optB88-vdW predicts that the neutral point defect V_Hf in Hf3Zr3NiBi2 (space group P31m) (27-atom cell) has a D(E) averaged from about 0.4 eV below to about 0.4 eV above EF of 0.846 states/eV per atom.
r2SCAN+SOC predicts that the point defect K_Ba (site 1 of 2) in Ba2PtCu (space group R3m) (1 in 14) has a D(E) averaged from about 0.4 eV below to about 0.4 eV above EF of 0.669 states/eV per atom.
LDA predicts that the point defect Ta_Ti in Ti2NbZn3 (space group P4/mmm) (1 in 8) has a D(E) averaged from about 0.4 eV below to about 0.4 eV above EF of 0.828 states/eV per atom.
BEEF-vdW predicts that the point defect Sn_Bi (4-fold site) in LaPdBi2 (space group C2/m) (1 in 16) has a D(E) averaged from about 0.4 eV below to about 0.4 eV above EF of 0.557 states/eV per atom.
HISS predicts that the point defect Pb_Cr (14-fold site) in A15 Cr (1 in 32) has a D(E) averaged from about 0.4 eV below to about 0.4 eV above EF of 0.430 states/eV per atom.
TM gives WTiO4 (space group I-4m2) (remark: doubtful: a reported test of magnetic order or of stability may not show what is said of it) a D(E) averaged from about 0.4 eV below to about 0.4 eV above EF of 0.305 states/eV per atom.
GAM gives Zn substituting for Pd (4-fold site) in La2Pd3IrSn4 (space group C222) (1 in 9) a D(E) averaged from about 0.4 eV below to about 0.4 eV above EF of 0.671 states/eV per atom.
GGA-PBEsol gives the neutral point defect Sn_i in Hf3Zr3MnSn2 (space group P31m) (27-atom cell) a D(E) averaged from about 0.4 eV below to about 0.4 eV above EF of 0.786 states/eV per atom.
r²SCAN gives the point defect Ta_V (9-fold site) in V3Al (space group P4/mmm) (4.17% Ta) a D(E) averaged from about 0.4 eV below to about 0.4 eV above EF of 0.796 states/eV per atom.
LDA predicts that Ba substituting for Sr (14-fold site) in Sr3Ag2 (space group R-3) (5.56% Ba) has a D(E) averaged from about 0.4 eV below to about 0.4 eV above EF of 0.765 states/eV per atom.
HSE06 gives Nb substituting for Zr in Sc3Zr (space group P-6m2) (1 in 9) a D(E) averaged from about 0.4 eV below to about 0.4 eV above EF of 1.248 states/eV per atom.
BEEF-vdW predicts that Br substituting for Se (site 2 of 2) in 4Hb-TaSe2 (space group P63/mmc) (1 in 32) (remark: doubtful: the cells may differ in a second way, such as a distortion that only some of them made, so their differences needn't come from the stated change) has a D(E) averaged from about 0.4 eV below to about 0.4 eV above EF of 0.500 states/eV per atom.